Computed values

- Sr2FeAuO6 in R-3, (11-20) surface, 11.2 Å film: PBEsol (remark: not the ground state) average DOS within approximately ±0.2 eV of the Fermi level 0.227 states/eV per atom, spin polarisation near the Fermi level -17.54 %, maximum local spin moment 2.452 μB